DFT results

FeI3Cl4 [Imm2] by r²SCAN+U+rVV10 -> energy offset ΔE to the next same-spin valence band 0.01 eV